First-principles data

hydroxylated ($\bar{1}$11) facet of m-HfO$_{2}$ bearing 2.3 terminal and 2.3 bridging OH groups plus 2.3 adsorbed H$_{2}$O per nm², N atom (in C8H25N4Sn; bonded to 2 C and Sn, and to Hf of the surface) of reacted Sn(NMe2)4 (turned into C8H25N4Sn (with H from the slab, on Hf and O)), adsorbed at an areal density of 0.76/nm²; HSE06 ΔSCF on r2SCAN+rVV10 geometries (remark: its lab check passed, but had no case like this; other products may be lower); N 1s core-level binding energy (CLBE, from the surface's pre-adsorption vacuum level, aligned to one measured peak) 403.04 eV
hydroxylated (101) face of α-cristobalite SiO$_{2}$ with 4.9 OH nm⁻² present as single silanols, band of the Si-O stretch of OH bonded to Si (mixed with the bend of OH bonded to Si; motion of the slab's own bonds; the higher in wavenumber of 2 such; 2 modes per cell) at the reacting site after the step Hf-O-H* + SiMe3(NMe2) → Hf-O-SiMe3* + HNMe2 (earlier: HfCl4 binds at O-H and loses Cl as HCl, then H2O replaces the grafted group's Cl with OH, releasing HCl (three times)), cell area 1.6 nm²; rev-vdW-DF2 (remark: another conformer than in r2SCAN+rVV10; the product may have lower forms); mean bond distance of the stretching bonds 1.635 Å